Calculated properties

| Formula | Symmetry | Case | Functional | Remark | Result |
|---|---|---|---|---|---|
| ordered Ga0.5Al0.5P0.25As0.75 | P3m1 | under uniaxial strain of +2% in the [0001] direction | HSE06 | - | average volume per atom 22.6 Å³/atom |
| HfS5SeSn2 | Cm | at 1 gigapascals | LDA | - | m_e* 0.93 m_e |
| Co2Sn5Y4 | C2/m | - | PBEsol | - | lowest zone-centre optic mode frequency (negative when imaginary) 60.57 cm^-1 |
| ordered SnMgS0.5Se1.5 | P3m1 | in the Pb2Mg2SSe3 lattice | SCAN0 | - | calculated band gap 2.15 eV |
| Ca3CdO | Pm-3m | - | LDA | - | calculated band gap 0.00 eV |
| Ge4MnS5 | I4 | - | r2SCAN | not the ground state | average volume per atom 20.7 Å³/atom |
| AlBGaSb3 | Cc | P1 ordering, 71% unlike pairs | HSE06 | - | m_e* 0.27 m_e |
| AlMg2 | Cmcm | - | LDA (VWN) | doubtful | N(E) within ~0.2 eV of E_F 0.469 states/eV per atom |